Simulation summary

Formula & System & Theory & Remark & Minimum H-Co distance between adsorbate H and surface Co [Å] & Largest change in d(C–H) from the free to the adsorbed molecule [Å] & Largest change in d(Si–C) from the free to the adsorbed molecule [Å] \\
\hline
SiMe3(NHSiMe3) adsorbed on bare Co(0001) & associative (non-dissociative) adsorption at 0.68 nm⁻² & r2SCAN+rVV10 & at best metastable, as a reacted form is lower in r2SCAN+rVV10 & 2.01 & 0.021 & 0.014 \\